trigonal B₇FMn₃O₁₃ boracite by r²SCAN+U and HSE06 → maximum longitudinal piezoelectric modulus e 0.50 C/m2, maximum longitudinal piezoelectric coefficient d_33* 2.8 pC/N, maximum piezoelectric strain constant in shear 3.5 pC/N, abs(d_h) 2.0 pC/N, max. longitudinal piezo voltage constant g 51.2 mV m/N, largest squared thickness coupling factor 2.3 %
InSiTe [R-3m] by r²SCAN + SOC (remark: The undoped crystal's own electrons and holes change the coefficient by 10 μV/K or more up to 10¹⁸ per cm³ at 600 K and up to 10¹⁹ at 900 K, and the second set's often at heavier doping and lower temperature too. Those values, of which some even have their sign reversed, hang on the gap, and on giving electrons and holes the same relaxation time. r2SCAN usually makes a gap too narrow. HSE06 gives these bands a gap of 0.78 eV) → undoped conductivity σ divided by scattering time τ at 300 K 9.1e-05 ×10¹⁸ per Ω m s, undoped conductivity σ divided by scattering time τ at 600 K 0.036 ×10¹⁸ per Ω m s, undoped conductivity σ divided by scattering time τ at 900 K 0.36 ×10¹⁸ per Ω m s
copper cobalt oxide (CuCoO₃) [R-3], at T = 600 K by r²SCAN+U → phonon frequency at 50% of cumulative κ_lat (grain size 100 nm) 133 cm⁻¹, phonon frequency at 90% of cumulative κ_lat (grain size 100 nm) 265 cm⁻¹
lanthanum cobalt indium sulfide (La₃CoInS₇) [P6₃] by DFT-r2SCAN → formation enthalpy -1.80 eV atom⁻¹
S₆SnTe₂ [C2/m] by HSE06 + SOC → Seebeck coefficient along the most conductive principal axis at 600 K without doping -642 μV/K, Seebeck coefficient along the most conductive principal axis at 900 K without doping -402 μV/K, intrinsic S at T = 600 K along the principal axis with the second-largest σ -340 μV/K, intrinsic S at T = 900 K along the principal axis with the second-largest σ -175 μV/K, intrinsic thermopower along the third most conductive direction at 600 K -121 μV/K, intrinsic thermopower along the third most conductive direction at 900 K 24 μV/K
zinc fluoride (ZnF₃) [R-3c] by DFT-r2SCAN → minimum Zn–F interatomic distance 1.92 Å
hexagonal Fe₃Ge, at T = 300 K by DFT-r2SCAN (remark: metallic, and in good metals electrons carry most of the heat; the lattice part leaves out scattering by electrons, so may be too high) → Wiedemann–Franz estimate of the electron thermal conductivity in PBEsol at 300 K 39 W/(m K), κ_lat (a axis) 3.7 W/(m K), lattice thermal conductivity along the b axis 3.7 W/(m K), c-axis lattice thermal conductivity 6.3 W/(m K)
Ba3Mn2HfO9 [P63/mmc], at 600 K by r²SCAN+U → 100 × F_cubic/F_harmonic at classical thermal displacements 19, percentage of the inverse lifetime of heat-carrying phonons due to four-phonon collisions 9, tunnelling contribution as a percentage of thermal conductivity 17